DFT results

1. β-trisilicon tetranitride (space group No. 176), As-on-N substitution (As(N)), charge +1, spin 1/2, on the N site with 3 Si at a mean 1.73 Å, about C3h symmetry, nucleus: N with 3 Si at 1.77 Å, 2.79 Å from the atom with the most spin, mean of 2 alike: DD-PBE0 on HSE06 geometries (remark: this charge is never the stable one) isotropic ¹⁴N hyperfine coupling a 19.3 MHz, axial ¹⁴N hyperfine coupling b (A∥ = a + 2b) 6.05 MHz, quadrupole coupling eQVzz/h of ¹⁴N -1.84 MHz, net spin on the atom (in its Voronoi cell) 0.118 electrons